Computed values

the second transition state in the aqueous cleavage of the Ga-O bond of [Ga(OH)3-OSi(OH)3]⁻ (a cluster model of a silicate of Ga) by F⁻ (3 further explicit waters, etchant at 1 mol/L, a path on which the metal first binds the new group; at this point: Ga-O breaks) was studied in ωB97M-V/SMD//B3LYP-D4 (remark: continuum solvation is poor at so high a charge), where its bond order (Wiberg) of the Ga–O linkage to the departing fragment equals 0.12, its partial charge on the central Ga from IAO population analysis equals 1.34 e and its leaving O atom charge (IAO) equals -1.04 e.